Compound	Space group	Functional	Result
Mo2CoIr	Pmm2	DFT (r2SCAN)	d_NN(Mo–Co) 2.65 Å; d_NN(Mo–Ir) 2.66 Å
BaLaRh2In4	Amm2	DFT (r2SCAN)	d_NN(La–Rh) 2.64 Å; d_NN(Ba–Rh) 2.81 Å; d_NN(Rh–In) 2.81 Å
VP (vanadium monophosphide)	#62	DFT (r2SCAN)	d_NN(V–P) 2.36 Å
MoVSe2S2	#187	r2SCAN+rVV10	d_NN(V–S) 2.38 Å; d_NN(Mo–Se) 2.52 Å
Na3Ca2USe6	C2/m	r2SCAN+rVV10	d_NN(U–Se) 2.76 Å; d_NN(Ca–Se) 2.93 Å; d_NN(Na–Se) 2.96 Å
zirconium platinum oxide (Zr6PtO)	#2	DFT (r2SCAN)	d_NN(Zr–O) 2.19 Å; d_NN(Zr–Pt) 2.71 Å
Tl4UO10P2	#137	DFT (r2SCAN)	d_NN(P–O) 1.53 Å; d_NN(U–O) 1.83 Å; d_NN(Tl–O) 2.82 Å
Y3Pd2Au	P4/mmm	DFT (r2SCAN)	d_NN(Y–Pd) 3.04 Å; d_NN(Y–Au) 3.09 Å
CsCeGeTe3	Cmcm	r2SCAN+rVV10	d_NN(Ge–Te) 2.84 Å; d_NN(Ce–Te) 3.20 Å; d_NN(Cs–Te) 3.85 Å
cesium tin bromide (Cs2Sn3Br8)	#12	r2SCAN+rVV10	d_NN(Sn–Br) 2.81 Å; d_NN(Cs–Br) 3.52 Å
CuTm2B4O10	#14	r2SCAN+U	d_NN(B–O) 1.41 Å; d_NN(Cu–O) 1.93 Å; d_NN(Tm–O) 2.17 Å
Ag2Zn(SCN)4	C2/c	DFT (r2SCAN)	d_NN(C–N) 1.16 Å; d_NN(C–S) 1.63 Å; d_NN(Zn–N) 1.95 Å; d_NN(Ag–S) 2.56 Å
C15H14N2OS2	P-1	r2SCAN+rVV10	d_NN(H–N) 1.02 Å; d_NN(C–H) 1.08 Å; d_NN(C–O) 1.23 Å; d_NN(C–N) 1.34 Å; shortest C–C bond length 1.38 Å; d_NN(C–S) 1.68 Å
intermetallic Y4Ni11In20	#12	DFT (r2SCAN)	shortest Ni–Ni bond length 2.58 Å; d_NN(Ni–In) 2.61 Å; d_NN(Y–Ni) 3.11 Å; d_NN(Y–In) 3.14 Å
ScTiZn6	P-6m2	DFT (r2SCAN)	shortest Zn–Zn bond length 2.68 Å; d_NN(Ti–Zn) 2.73 Å; d_NN(Sc–Zn) 2.76 Å
lead mercury selenide (Pb4HgSe5)	#139	r2SCAN+rVV10	d_NN(Hg–Se) 2.79 Å; d_NN(Pb–Se) 2.89 Å
cesium actinium protactinium sulfide (Cs3Ac3PaS8)	#166	r2SCAN+rVV10	d_NN(Pa–S) 2.77 Å; d_NN(Ac–S) 2.97 Å; d_NN(Cs–S) 3.54 Å
C3H7ClN8	#2	r2SCAN+rVV10	d_NN(H–N) 1.01 Å; d_NN(C–N) 1.30 Å; d_NN(H–Cl) 2.18 Å
intermetallic SrMg2Ir	#63	DFT (r2SCAN)	d_NN(Mg–Ir) 2.71 Å; d_NN(Sr–Ir) 3.15 Å
intermetallic LaRhAl	#62	DFT (r2SCAN)	d_NN(Rh–Al) 2.50 Å; d_NN(La–Rh) 2.93 Å
FrPtP	P21/c	r2SCAN+rVV10	d_NN(Pt–P) 2.29 Å; d_NN(Fr–Pt) 3.36 Å
scandium hafnium titanium nitride (ScHf2Ti3N6)	#12	DFT (r2SCAN)	d_NN(Ti–N) 2.13 Å; d_NN(Hf–N) 2.19 Å; d_NN(Sc–N) 2.22 Å
AgGe2TeSe2	#36	r2SCAN+rVV10	d_NN(Ge–Se) 2.47 Å; d_NN(Ag–Se) 2.64 Å; d_NN(Ge–Te) 2.72 Å
CaK2P4O12	#82	DFT (r2SCAN)	d_NN(P–O) 1.48 Å; d_NN(Ca–O) 2.37 Å; d_NN(K–O) 2.73 Å
lithium iridium oxide (Li2IrO4)	#12	DFT (r2SCAN)	d_NN(Ir–O) 1.84 Å; d_NN(Li–O) 1.89 Å
titanium germanide (Ti5Ge4)	#92	DFT (r2SCAN)	d_NN(Ti–Ge) 2.50 Å
palladium sulfide (Pd6S)	#163	DFT (r2SCAN)	d_NN(Pd–S) 2.24 Å
silver nickel iridium fluoride (AgNiIrF6)	#163	r2SCAN+U	d_NN(Ir–F) 2.02 Å; d_NN(Ni–F) 2.02 Å; d_NN(Ag–F) 2.44 Å
potassium lithium copper bromide (KLiCuBr3)	#12	r2SCAN+rVV10	d_NN(Li–Br) 2.39 Å; d_NN(Cu–Br) 2.43 Å; d_NN(K–Br) 3.14 Å
Ba2SnTe2Se2	P21/m	r2SCAN+rVV10	d_NN(Sn–Se) 2.54 Å; d_NN(Sn–Te) 2.72 Å; d_NN(Ba–Se) 3.32 Å
strontium iridium copper antimonide (Sr2Ir3CuSb4)	#115	DFT (r2SCAN)	d_NN(Ir–Sb) 2.63 Å; d_NN(Cu–Sb) 2.67 Å; d_NN(Sr–Ir) 3.45 Å
intermetallic Hf3Rh2Al3	#189	DFT (r2SCAN)	d_NN(Hf–Rh) 2.69 Å; d_NN(Rh–Al) 2.82 Å